DFT results

| Crystal | System | Functional | Remark | Isotropic ⁶⁹Ga hyperfine coupling [MHz] | Principal ⁶⁹Ga hyperfine value (smallest in size) [MHz] | Principal ⁶⁹Ga hyperfine value (middle in size) [MHz] | Principal ⁶⁹Ga hyperfine value (largest in size) [MHz] |
|---|---|---|---|---|---|---|---|
| a-GaZnO (Ga:Zn = 2:1) | Ga atom (neighbours O at 1.83, 1.87, 1.89 and 1.96 Å; nearest metal Zn at 2.76 Å; 1.63 Å from the defect) at an O vacancy (charge +1; the missing O was bonded to 3 Ga; nearest metals Ga at 1.6 Å, Ga at 1.8 Å, Ga at 1.9 Å, Ga at 3.3 Å and Zn at 3.5 Å) | HSE06 on r2SCAN geometries | not checked against measurements; a learned potential made the glass; it may ionize in a larger cell; this method's Ga and In couplings were 30 to 70% too small in two measured radicals; the isotropic part lacks core polarization; this form is never the stable one in HSE06 | 483 | 461 | 464 | 523 |
| amorphous Ga$_2$O$_3$ | Ga atom (neighbours O at 1.83, 1.89, 1.93, 2.02 and 2.07 Å; nearest metal Ga at 2.90 Å; 5.22 Å from the defect) at an O vacancy (charge +1; the missing O was bonded to 3 Ga; nearest metals Ga at 1.9 Å, Ga at 2.3 Å, Ga at 2.5 Å, Ga at 2.7 Å and Ga at 2.9 Å) | HSE06 on r2SCAN geometries | not checked against measurements; a learned potential made the glass; the structure isn't a minimum in HSE06; this method's Ga and In couplings were 30 to 70% too small in two measured radicals; the isotropic part lacks core polarization; this form is never the stable one in HSE06 | 43.0 | 41.9 | 42.2 | 44.8 |
| amorphous In-Ga-Zn-O (In:Ga:Zn = 1:3:2) | Ga atom (neighbours O at 1.84, 1.86 and 1.86 Å; nearest metal Ga at 2.85 Å; 1.84 Å from the defect) with the most spin in its sphere at an O vacancy holding one H (charge 0; as H on metal; the missing O was bonded to 3 Ga; nearest metals Ga at 1.8 Å, Ga at 1.8 Å, Ga at 2.0 Å, Ga at 3.5 Å and Zn at 3.5 Å) | DFT (r2SCAN) | not checked against measurements; a learned potential made the glass; it may ionize in a larger cell; this method's Ga and In couplings were 30 to 70% too small in two measured radicals; the isotropic part lacks core polarization; this form is never the stable one in HSE06 | 1508 | 1454 | 1455 | 1616 |
| a-GaZnO (Ga:Zn = 5:1) | Ga atom (neighbours O at 1.85, 1.88 and 1.90 Å; nearest metal Ga at 2.97 Å; 1.68 Å from the defect) with the most spin in its sphere at an O vacancy (charge +1; the missing O was bonded to 3 Ga; nearest metals Ga at 1.7 Å, Ga at 1.8 Å, Ga at 2.3 Å, Ga at 3.4 Å and Ga at 3.4 Å) | DFT (r2SCAN) | not checked against measurements; a learned potential made the glass; this method's Ga and In couplings were 30 to 70% too small in two measured radicals; the isotropic part lacks core polarization; this form is never the stable one in HSE06 | 2087 | 2017 | 2020 | 2224 |
| a-InGaO (In:Ga = 1:2) | Ga atom (neighbours O at 1.82, 1.82 and 1.88 Å; nearest metal In at 3.01 Å; 1.71 Å from the defect) with the most spin in its sphere at an O vacancy (charge +1; the missing O was bonded to 2 In and 2 Ga; nearest metals Ga at 1.7 Å, In at 2.0 Å, In at 2.4 Å, Ga at 2.5 Å and Ga at 3.4 Å) | DFT (r2SCAN) | not checked against measurements; a learned potential made the glass; this method's Ga and In couplings were 30 to 70% too small in two measured radicals; the isotropic part lacks core polarization; this form is never the stable one in HSE06 | 1074 | 1010 | 1013 | 1199 |
| amorphous In-Ga-Zn-O (In:Ga:Zn = 1:4:1) | Ga atom (neighbours O at 1.84, 1.85, 1.89 and 1.95 Å; nearest metal Zn at 3.09 Å; 2.03 Å from the defect) at an O vacancy (charge +1; the missing O was bonded to 3 Ga; nearest metals Ga at 1.8 Å, Ga at 2.0 Å, Ga at 2.2 Å, Ga at 3.1 Å and Zn at 3.1 Å) | DFT (r2SCAN) | not checked against measurements; a learned potential made the glass; it may ionize in a larger cell; this method's Ga and In couplings were 30 to 70% too small in two measured radicals; the isotropic part lacks core polarization; this form is never the stable one in HSE06 | 157 | 152 | 153 | 166 |
| amorphous InGaZnO4 | Ga atom (neighbours O at 1.81, 1.81, 1.86 and 1.88 Å; nearest metal Ga at 2.85 Å; 2.46 Å from the defect) at interstitial H (charge 0; as H on metal; nearest metals Zn at 2.0 Å, Ga at 2.5 Å, Zn at 2.6 Å, Ga at 2.8 Å and Ga at 3.2 Å) | LAK on r2SCAN geometries | a learned potential made the glass; the structure isn't a minimum in HSE06; the isotropic part lacks core polarization; this form is never the stable one in HSE06 | -53.9 | -50.7 | -55.4 | -55.7 |
| a-InGaO (In:Ga = 1:5) | Ga atom (neighbours O at 1.86, 1.86, 1.89 and 1.89 Å; H at 2.07 Å; nearest metal In at 2.98 Å; 2.07 Å from the defect) at interstitial H (charge 0; as H on metal; nearest metals Ga at 2.1 Å, Ga at 2.1 Å, Ga at 2.6 Å, Ga at 3.0 Å and Ga at 3.1 Å) | LAK on r2SCAN geometries | a learned potential made the glass; the isotropic part lacks core polarization; this form is never the stable one in HSE06 | -134 | -124 | -138 | -141 |
| a-GaZnO (Ga:Zn = 1:1) | Ga atom (neighbours O at 1.84, 1.84 and 1.88 Å; nearest metal Zn at 2.80 Å; 4.36 Å from the defect) with the most spin in its sphere at an O vacancy holding one H (charge 0; as H on metal; the missing O was bonded to 1 Ga and 3 Zn; nearest metals Zn at 1.7 Å, Zn at 2.0 Å, Ga at 2.2 Å, Zn at 2.3 Å and Ga at 3.3 Å) | DFT (r2SCAN) | not checked against measurements; a learned potential made the glass; this method's Ga and In couplings were 30 to 70% too small in two measured radicals; the isotropic part lacks core polarization; this form is never the stable one in HSE06 | 2051 | 1974 | 1976 | 2202 |
| amorphous In-Ga-Zn oxide (In:Ga:Zn = 1:1:2) | Ga atom (neighbours O at 1.81, 1.83 and 1.89 Å; nearest metal Zn at 2.72 Å; 2.3 Å from the defect) with the most spin in its sphere at an O vacancy (charge +1; the missing O was bonded to 1 In, 1 Ga and 2 Zn; nearest metals Zn at 2.2 Å, Ga at 2.3 Å, In at 2.5 Å, Zn at 2.7 Å and Zn at 2.9 Å) | LAK on r2SCAN geometries | not checked against measurements; a learned potential made the glass; the isotropic part lacks core polarization; this form is never the stable one in HSE06 | 1655 | 1586 | 1587 | 1793 |